Computed values

## clean GaN(10$\bar{1}$0), surface Ga atom (bonded to 3 N, and to N of the adsorbate; 0.1 Å below the adsorbate-free surface's top heavy atom) beside reacted NF3 (split into N2 (with N from the slab, on Ga) and 3 × F (on Ga)), coverage 1.01 × 10¹⁴ cm⁻²
r2SCAN ΔSCF on r2SCAN+rVV10 geometries results
remark: its lab check passed, but had no case like this; other products may be lower
Ga 2p3/2 chemical shift referenced to the substrate's own Ga 2p3/2 line: 1.19 eV
Ga 2p3/2 XPS shift due to initial-state effects, measured from the substrate's own peak: 1.01 eV
Ga 2p3/2 XPS shift due to final-state effects, measured from the substrate's own peak: 0.18 eV

## clean β-Ga$_{2}$O$_{3}$(010) surface, surface Ga atom (bonded to 5 O; 1.7 Å below the adsorbate-free surface's top heavy atom) beside reacted AlCl3 (split into AlCl2 (on Ga and O) and Cl (on Ga)), coverage 0.73 × 10¹⁴ cm⁻²
PBEsol ΔSCF on r2SCAN+rVV10 geometries results
remark: its lab check passed, but had no case like this; the surface is metastable, as it has a lower form; other products may be lower
Ga 2p3/2 chemical shift referenced to the substrate's own Ga 2p3/2 line: 0.53 eV

## clean GaAs(110), surface Ga atom (bonded to 3 As, and to Cl of the adsorbate; 0.3 Å below the adsorbate-free surface's top heavy atom) beside reacted Si2Cl6 (split into Cl5Si2 (on As) and Cl (on Ga)), coverage 0.74 × 10¹⁴ cm⁻²
r2SCAN ΔSCF on r2SCAN+rVV10 geometries results
remark: its lab check passed, but had no case like this; other products may be lower
Ga 2p3/2 chemical shift referenced to the substrate's own Ga 2p3/2 line: 0.16 eV
Ga 2p3/2 XPS shift due to initial-state effects, measured from the substrate's own peak: -0.19 eV
Ga 2p3/2 XPS shift due to final-state effects, measured from the substrate's own peak: 0.35 eV